DFT results

1. LaSc2LuO6 (P3m1): r²SCAN+D3(BJ) enthalpy of formation -3.7 eV per atom
2. tetragonal AgAl<sub>3</sub>Ru<sub>4</sub>Ti<sub>2</sub> (P4mm): HSE06 (remark: doubtful: it includes the strain energy of another functional's geometry) enthalpy of formation -0.8 eV per atom
3. Ti4Pt4Si3Ge (P-43m): PBEsol enthalpy of formation -1.0 eV per atom
4. cubic Ca<sub>6</sub>Se<sub>8</sub>Zr (Fm-3m): LDA (remark: doubtful: it includes the strain energy of another functional's geometry) enthalpy of formation -1.9 eV per atom
5. cubic F<sub>6</sub>LiTa (Fm-3m): r²SCAN+D3(BJ)-ATM enthalpy of formation -3.5 eV per atom
6. hexagonal AuCaSi<sub>2</sub> (P6<sub>3</sub>/mmc): HSE06 (remark: doubtful: it includes the strain energy of another functional's geometry) enthalpy of formation -0.2 eV per atom
7. orthorhombic AgAuLi<sub>2</sub>S<sub>4</sub>Sn (I222): PET-OMAD-S+D3(BJ) (machine-learned potential) (remark: doubtful: it relaxed to a cell whose proportions differ from the given one's by over 8%) enthalpy of formation -0.5 eV per atom
8. tetragonal Hf<sub>2</sub>N (I4<sub>1</sub>/amd): HSE06 (remark: doubtful: it includes the strain energy of another functional's geometry) enthalpy of formation -1.3 eV per atom
9. orthorhombic Pd<sub>2</sub>Zr (Fddd): PBEsol enthalpy of formation -0.8 eV per atom
10. hexagonal AuC<sub>2</sub>GaNb<sub>4</sub> (P-6m2): r²SCAN enthalpy of formation -0.6 eV per atom
11. SrLa2F8 (C2/m): r²SCAN enthalpy of formation -4.4 eV per atom
12. cubic ordered Hf<sub>0.5</sub>Zr<sub>0.5</sub>Mo (Fm-3m): SevenNet-0 (machine-learned potential) enthalpy of formation -0.2 eV per atom
13. Na2Li2SnO4 (C2/m): HSE06 (remark: doubtful: it includes the strain energy of another functional's geometry) enthalpy of formation -1.8 eV per atom
14. tetragonal NiTiZr<sub>2</sub> (P4mm): PBEsol enthalpy of formation -0.2 eV per atom
15. K2Cd2SnTe4 (C2/m): r²SCAN+SOC enthalpy of formation -0.7 eV per atom
16. Na2AgCuSe2 (P-6m2): PET-OMat-S (machine-learned potential) enthalpy of formation -0.6 eV per atom
17. orthorhombic CMo<sub>2</sub>N<sub>3</sub>Ta<sub>2</sub> (Pmm2): vdW-DF-cx (remark: doubtful: it includes the strain energy of another functional's geometry) enthalpy of formation -0.8 eV per atom
18. orthorhombic ordered CdS<sub>0.25</sub>Se<sub>0.5</sub>Te<sub>0.25</sub> (Amm2): MS0 (remark: doubtful: it includes the strain energy of another functional's geometry) enthalpy of formation -0.6 eV per atom
19. trigonal C<sub>5</sub>Mo<sub>2</sub>TaW<sub>2</sub> (P3m1): MACE-MPA-0 (machine-learned potential) enthalpy of formation -0.1 eV per atom
20. NiMoF6 (R-3): r²SCAN+rVV10 enthalpy of formation -2.6 eV per atom
21. tetragonal AlCuSe<sub>4</sub>Si (I-4): PET-OMat-S (machine-learned potential) enthalpy of formation -0.5 eV per atom
22. CaMgAgAuCd (C2221): PBEsol enthalpy of formation -0.4 eV per atom
23. Sc2Ag3 (I4/mmm): SevenNet-0 (machine-learned potential) enthalpy of formation -0.3 eV per atom
24. orthorhombic CuSn (Cmcm): LDA enthalpy of formation 0.1 eV per atom